Calculated properties

| Compound | Symmetry | System | Functional | Remark | Result |
|---|---|---|---|---|---|
| NH3 on an otherwise clean Al(111) surface | - | adsorbed as the whole molecule, 0.91 per square nanometre | vdW-DF2 | the same calculation in r2SCAN+rVV10 missed its lab check | E_ad (negative values indicate attraction to the surface) -0.50 eV |
| the gas-phase dissociation TaF5(OMe2) → TaF4(OMe2) + F | - | - | PBE0-D3(BJ)//ωB97X-D3(BJ) | not checked against measurements | bond dissociation energy (BDE) at 0 K 6.16 eV |
| β-Ga2O3 | C2/m | Ni_i diffusion, path: the lowest for long-range travel along one line, charge +1 | hybrid DFT (HSE06) | a rival form or path lies close; the supercell may bias an open shell's anisotropy; not checked against measurements | strain derivative of the migration barrier for biaxial strain in the (001) plane (tensile positive) 1 meV/%; dE_m/dε (uniaxial stress ∥ [100], tensile ε > 0) -6 meV/% |
| bare Ru(0001) | - | reaction benzotriazole → C6H4N3* + H* (by N-H scission), 1.01 nm² cell | r2SCAN+rVV10 | - | transition-state Bader charge of the reacting Ru atom 0.12 e; transition-state Bader charge of the reacting N atom -0.69 e; transition-state Bader charge of the reacting H atom 0.13 e |
| Al(N(CH3)2)F2 adsorbed on Al-terminated γ-TiAl(110) | - | - | detailed balance with unit sticking on optB88-vdW//rev-vdW-DF2 | the same calculation in rev-vdW-DF2 missed its lab check on binding energies | log10(k_des/s⁻¹) at 200 °C -8.2; log10(k_des/s⁻¹) at 300 °C -3.7; log10(k_des/s⁻¹) at 400 °C -0.5 |
| gas-phase dissociation InMe(OtBu) → In(OtBu) + CH3 | - | - | r2SCAN-D4//ωB97X-D3(BJ) | not checked against measurements | bond dissociation energy (BDE) at 0 K 0.66 eV |
| an O vacancy with added 2 H near the interface of amorphous Al2O3 on amorphous InGaZn4O7 | - | 0.4 Å into the amorphous Al2O3 from interface 2 | hybrid DFT (HSE06) | one site in one model; a nearby site is lower; a lower state of another sort isn't counted; includes a wider rearrangement of the stack; an unsure charge correction; a lower structure may be missing; not checked against measurements | total binding energy with respect to 2 isolated H atoms (positive = stable), with the charge state held at +2 4.44 eV |
| tetragonal TiAl3 | I4/mmm | Mo-for-Ti substitution (Mo_Ti), chemical-potential range limited by precipitation of the pure elements or by vacancies forming spontaneously, without other compounds as competing phases | RPBE on r2SCAN geometries | not checked against measurements | Mo impurity formation energy in the Ti-rich limit, referenced to bulk Mo 0.17 eV; Mo impurity formation energy in the Al-rich limit, referenced to bulk Mo -1.38 eV |
| AlMe3 adsorbed on bare Si(100), with buckled dimers (p(2×2)) | - | coverage 0.85 per nm², reacted: split into AlC2H6 (on Si) and CH3 (on Si), 1 Al-C bond opened | RPBE-D3//r2SCAN+rVV10 | the same calculation in r2SCAN+rVV10 missed its lab check; counts from the monomer, though the vapour can be largely dimers | E_ads for reactive adsorption from the gas phase (negative if exothermic) -2.40 eV |
| OSG network (SiCOH) of composition Si27C18O45H54 with 1.5 silicon atoms per CH3 group | - | reaction Si-O + HBr → Si-Br + H-O of one molecule with one Si-O bond, 3-bond average, typical sites | r2SCAN on r2SCAN+rVV10 geometries | barely checked against measurements; the glass is a bond-switching model; probably about 0.2 eV too low, to judge by coupled cluster on molecules | ΔE‡ (relative to the separated gas molecule and glass) 1.56 eV; energy barrier relative to the most stable pre-reaction complex at the bond 1.66 eV |
| clean W(110) | - | reaction [C6H13S]* + MoCl5 → Cl* + [C6H13S]MoCl4 at a full inhibitor layer of hexanethiol (bound by HexSH → C6H13S* + ½ H2; 6.1 per nm²), 1.48 nm² slab cell, gas phase at 10 Pa | transition-state theory on r2SCAN+rVV10 | not checked against measurements; each molecule is taken to wait as the bound ion; from a constrained structure, not a true saddle; the adsorbed precursor is ionized, so this holds only at about one per cell; the top may be a constrained point on the way into the layer; with estimated vibrations | log10 of the prefactor of the reaction from the adsorbed state in s⁻¹ at 400 °C 12.2; log k (base 10, k in s⁻¹) for the surface reaction from the adsorbed state at 400 °C -15.4 |
| amorphous In-Ga-O with In:Ga = 1:1 | - | O atom (bonded to 2 In and 1 Ga at 1.81 to 2.21 Å), pristine, quenched model 2 | DFT (r2SCAN) | such values missed their lab check; a learned potential made the glass | ¹⁷O QCC (C_Q) 4.26 MHz; EFG asymmetry parameter η 0.40 |